{"compound": "monoclinic ZrSCl3", "space_group": "P2/c", "method": "r2SCAN+rVV10", "quadrupole coupling size (S) [MHz]": 34.8, "highest NQR line (S) [MHz]": 17.4}
{"compound": "alpha-quartz-type GaAsO4", "method": "r2SCAN", "quadrupole coupling size (As) [MHz]": 8.09, "highest NQR line (As) [MHz]": 4.37}
{"compound": "triclinic Ba2Mn(AsO4)2", "space_group": "P-1", "method": "r2SCAN+U", "quadrupole coupling size (Mn) [MHz]": 99.7, "highest NQR line (Mn) [MHz]": 29.7, "field gradient Vzz (As) [×10²¹ V/m²]": -4.46, "field gradient's asymmetry (As)": 0.83, "quadrupole coupling size (As) [MHz]": 33.5, "highest NQR line (As) [MHz]": 18.6}
{"compound": "BaSr2Pd", "space_group": "Cmcm", "method": "r2SCAN+rVV10", "quadrupole coupling size (Sr) [MHz]": 17.3, "highest NQR line (Sr) [MHz]": 2.85, "field gradient Vzz (Pd) [×10²¹ V/m²]": -7.45, "field gradient's asymmetry (Pd)": 0.66, "quadrupole coupling size (Pd) [MHz]": 119, "highest NQR line (Pd) [MHz]": 33.3}
{"compound": "Lu3Al5O12 garnet", "method": "r2SCAN", "quadrupole coupling size (O) [MHz]": 1.31, "highest NQR line (O) [MHz]": 0.347}
{"compound": "monoclinic KHgAsSe3", "space_group": "P21/m", "method": "r2SCAN+rVV10", "quadrupole coupling size (As) [MHz]": 90.3, "highest NQR line (As) [MHz]": 45.4}
{"compound": "tetragonal VMnB4", "space_group": "I-4m2", "method": "r2SCAN", "quadrupole coupling size (Mn) [MHz]": 19.5, "highest NQR line (Mn) [MHz]": 5.77}
{"compound": "K2MgPuCl6", "space_group": "P21/c", "method": "r2SCAN+U", "quadrupole coupling size (Mg) [MHz]": 1.10, "highest NQR line (Mg) [MHz]": 0.331}